Calculated properties

At the DFT (PBEsol) level, the (100) surface of La2TaN3O (space group Immm) (5.9 Å film) shows an electron affinity of 2.26 eV.
At the MS-B86bl level, a (0001)-oriented slab of CoCu<sub>4</sub> (about 10 Å thick ({111} on the underlying cubic axes), with Ag for the outermost Cu) shows a net magnetic moment of 0.34 μB per atom.
According to r²SCAN+rVV10, the (110) surface of Nb4VMn5 (space group P4/mmm) (8.5 Å film) (remark: doubtful: the cells may be in different spin or electronic states, so their differences needn't come from the stated change) has a work function of 4.52 eV.
At the MACE-MPA-0 (machine-learned potential) level, a (10-10) slab of In<sub>3</sub>PAs<sub>2</sub> (space group P-3m1) (3.4 Å film) shows a surface energy of 0.37 J/m².